First-principles data

r2SCAN gives one excess Na atom in hydrogenated a-SiN at 20 at.% H (charge +1, mean over cells) (remark: the glass is a bond-switching model) an elastic strain energy of the glass network at the migration transition state of 0.64 eV.
r2SCAN gives an extra Mo atom in amorphous SiOₓ with x = 1.5 (charge 0, mean over cells) (remark: the glass is a bond-switching model; an electronic state is unsure) an elastic strain energy of the glass network at the migration transition state of 5.11 eV.